Calculated properties

Task: estimate the derived from perturbation theory for the dielectric response (r²SCAN) result for NbS2Cl2 (C2/m).
Answer: in-plane optical anisotropy Δn 0.132

Q: What does r2SCAN give for RbCdAs3O6 (Pbcm)?
A: The net spin moment is 0.0 μB per atom.

Task: estimate the an independent-particle absorption spectrum (r²SCAN, shifted to HSE06's gap) result for Sr6HgRe12O48 (P422) (gap: HSE06, wavelength: 420, thickness: 500).
Answer: calculated absorption onset relative to the band gap 0.28 eV, index of refraction n for 420 nm light 1.93 and optical birefringence at 420 nm 0.003

Q: What does r2SCAN give for Na2UO4 (Cmmm) (remark: without LO-TO splitting)?
A: The top zone-centre optical mode is 690 cm⁻¹.

Q: What does r²SCAN+rVV10 give for Tl2SeO3 (P63)?
A: The calculated direct band gap is 2.72 eV.

Task: estimate the an independent-particle absorption spectrum (r²SCAN, shifted to HSE06's gap) result for CsSbO2 (C2/c).
Answer: high-frequency dielectric constant ε_∞ in the independent-particle approximation 3.50, Abbe number 20.5, spread in the absorption edge across light polarizations 0.74 eV, optical birefringence at 350 nm 0.187, index of refraction n for 350 nm light 2.12 and calculated absorption onset relative to the band gap 0.05 eV

Q: What does HSE06 give for Ra2ZnF6 (Fm-3m) (remark: without LO-TO splitting)?
A: The top zone-centre optical mode is 454 cm⁻¹.

Q: What does r²SCAN+rVV10 give for Cs4AgCl3 (P4/mmm)?
A: The net spin moment is 0.0 μB per atom.

Task: estimate the r2SCAN result for Li2AlGe (F-43m).
Answer: density 2.94 g/cm3, cohesive energy (E_coh) 2.78 eV/atom and electronic DOS g(E_F) 0.58 per eV per atom

Q: What does linear response in PBEsol give for Ti2MoB2 (P4/mbm)?
A: The λ_ep is 0.35.

Task: estimate the r2SCAN result for AlAsO4 (P3121).
Answer: E_f -2.2 eV/atom
Measurements on it find a formation enthalpy of -1431.1 kJ/mol (298.15 K).

Task: estimate the r2SCAN result for LuZnSn (P6_3/mmc).
Answer: E_f -0.5 eV/atom

Task: estimate the HSE06 result for KCaCl3 (R3m).
Answer: net spin moment 0.0 μB per atom

Q: What does PBEsol, harmonic give for CuBe2InTe4 (I-4)?
A: The minimum PBEsol ω_opt at Γ (< 0 if imaginary) is 59 cm⁻¹, the ω_max(Γ) (PBEsol, no NAC) is 483 cm⁻¹, the min ω_ph(q) over cell-doubling q (PBEsol, < 0 if imaginary) is 46 cm⁻¹, the largest imaginary phonon frequency from PBEsol (shown as negative, 0 if none) is 0 cm⁻¹, the phonon ω_max (PBEsol) is 489 cm⁻¹ and the centroid of the PBEsol phonon density of states is 196 cm⁻¹.

Q: What does r²SCAN+rVV10 give for Zr2BBr2 (R-3m)?
A: The density is 5.57 g/cm3, the energy relative to competing phases is -84 meV atom⁻¹, the cohesive energy (E_coh) is 5.60 eV/atom and the electronic DOS g(E_F) is 0.24 per eV per atom.

Task: estimate the r²SCAN with spin-orbit coupling result for Hg2SnSe4 (I-4).
Answer: energy gap at the r²SCAN level with spin–orbit interaction 0.49 eV and r2SCAN topological gap 0.00 eV

Q: What does r2SCAN give for Pd5ZnSe (P4/mmm)?
A: The density is 10.26 g/cm3, the energy relative to competing phases is -15 meV atom⁻¹, the cohesive energy (E_coh) is 3.84 eV/atom and the electronic DOS g(E_F) is 0.26 per eV per atom.

Q: What does perturbation theory (r²SCAN) give for Bi2MgI2 (R-3m) (temperature: 300, bands: hse06, carriers: holes, doping: 19)?
A: The clamped-ion permittivity ε_∞ used for AMSET transport calculations is 8.2.

Task: estimate the r²SCAN+rVV10 result for LaReN2 (P4/mmm).
Answer: net spin moment 0.0 μB per atom

Q: What does r2SCAN give for Li4Au2InSn (I-42d)?
A: The cell volume per atom is 17 Å3/atom.

Q: What does r2SCAN give for LaPdAl3 (I4mm)?
A: The cell volume per atom is 20 Å3/atom.

Q: What does r²SCAN+D4 give for Cu2GeTe3 (Imm2)?
A: The net spin moment is 0.0 μB per atom.

Q: What does r²SCAN, for the best-conducting or the mean polarisation give for Ca2Rh2Zn (C2/c)?
A: The energy ħω_pl of the lowest plasma resonance (highest-conductivity or mean polarisation) is 7.99 eV.

Q: What does PBEsol, quasi-harmonic to first order give for CaRu2P2 (I4/mmm)?
A: The direction-averaged linear CTE at 300 K from PBEsol is 11.2 10⁻⁶/K, the PBEsol mean coefficient of linear thermal expansion (CLTE) between 300 and 1000 K is 11.9 10⁻⁶/K, the GGA-PBEsol mean Grüneisen coefficient at 300 K is 1.58 and the isochoric thermal pressure coefficient at 300 K calculated with the PBEsol functional is 3.70 MPa/K.